antifluorite magnesium germanide (space group Fm-3m, No. 225), (111) in-plane biaxial strain of +2%, no out-of-plane cell relaxation / HSE06 / average nearest-neighbor distance: 2.767 Å / shortest center-to-vertex distance in the Ge coordination polyhedron: 2.767 Å / distance from germanium to the furthest atom in its first coordination sphere: 2.811 Å
Fe<sub>4</sub>PtMn<sub>3</sub> (space group C2/m, No. 12), in the Fe<sub>4</sub>PtPd<sub>3</sub> lattice / PBEsol / average nearest-neighbor distance: 2.596 Å / mean distance d<sub>avg</sub> of the 12 nearest atoms from the Mn site: 2.650 Å
Sc<sub>2</sub>Ti<sub>2</sub>Ir<sub>3</sub> (space group R-3m, No. 166), +3% strain along the [1-100] axis, no transverse cell relaxation / PBEsol / average nearest-neighbor distance: 2.675 Å / shortest center-to-vertex distance in the Ir coordination polyhedron: 2.614 Å / distance from iridium to the furthest atom in its first coordination sphere: 3.066 Å
AuGaSe<sub>2</sub> (space group P-4m2, No. 115), in the AgGaSe<sub>2</sub> lattice / r2SCAN / average nearest-neighbor distance: 2.497 Å / mean distance d<sub>avg</sub> of the 4 nearest atoms from the Au site: 2.619 Å
In<sub>3</sub>AuAl<sub>3</sub>Ge<sub>2</sub> (space group P-62m, No. 189), (10-10) in-plane biaxial strain of +2.4%, no out-of-plane cell relaxation / r2SCAN / average nearest-neighbor distance: 2.761 Å / shortest center-to-vertex distance in the In coordination polyhedron: 2.855 Å / distance from indium to the furthest atom in its first coordination sphere: 3.748 Å
Ta2CrGe3C6 (space group P3m1), on the lattice of Ta2TiGe3C6 / r2SCAN / average nearest-neighbor distance: 2.018 Å / mean distance d<sub>avg</sub> of the 4 nearest atoms from the Cr site: 2.006 Å
Pd3TeSSe4 (space group P3m1, #156), ε_biax = +1.5% in the (0001) plane, all other strains zero / r2SCAN+D3(BJ) / average nearest-neighbor distance: 2.542 Å / shortest center-to-vertex distance in the Pd coordination polyhedron: 2.494 Å / distance from palladium to the furthest atom in its first coordination sphere: 2.632 Å
ordered Mg<sub>0.5</sub>Zn<sub>1.5</sub>PbTe<sub>3</sub> (space group P3m1, No. 156), in the MgHg<sub>2</sub>Zn<sub>3</sub>Te<sub>6</sub> lattice / HSE06 / average nearest-neighbor distance: 2.687 Å / mean distance d<sub>avg</sub> of the 4 nearest atoms from the Pb site: 3.011 Å
ScMnAu<sub>2</sub> (space group P4/mmm, No. 123), in the ScMnPt<sub>2</sub> lattice / PBEsol / average nearest-neighbor distance: 2.755 Å / mean distance d<sub>avg</sub> of the 12 nearest atoms from the Au site: 2.794 Å
Ag<sub>5</sub>Au<sub>2</sub>SnSb (space group Imm2, No. 44), in the In<sub>5</sub>Au<sub>2</sub>SnSb lattice / PBEsol / average nearest-neighbor distance: 2.809 Å / avg. 1NN shell distance (Ag site): 3.068 Å
ordered PbMnS<sub>0.5</sub>Te<sub>1.5</sub> (space group C2/m, No. 12), in the Pb<sub>2</sub>Cd<sub>2</sub>STe<sub>3</sub> lattice / r2SCAN / average nearest-neighbor distance: 2.953 Å / mean distance d<sub>avg</sub> of the 6 nearest atoms from the Mn site: 2.998 Å
HfTiS2Se2 (space group P2/m), on the lattice of HfZrS2Se2 / r2SCAN+D3(BJ) / average nearest-neighbor distance: 2.526 Å / mean distance d<sub>avg</sub> of the 6 nearest atoms from the Ti site: 2.553 Å